Computed values

* H₄Na₃Pd (space group #31): r²SCAN palladium electric field gradient (Vzz) 8.60 ×10²¹ V/m², electric field gradient asymmetry η at the palladium nucleus 0.10, magnitude of the Pd quadrupole coupling constant 137 MHz, maximum palladium nuclear quadrupole resonance (NQR) frequency 41.1 MHz
* Ba2CoTeO6 (space group Fm-3m): r²SCAN+U barium electric field gradient (Vzz) 0.34 ×10²¹ V/m², electric field gradient asymmetry η at the barium nucleus 0.06, magnitude of the Ba quadrupole coupling constant 1.96 MHz, maximum barium nuclear quadrupole resonance (NQR) frequency 0.979 MHz, cobalt electric field gradient (Vzz) 7.92 ×10²¹ V/m², electric field gradient asymmetry η at the cobalt nucleus 0.01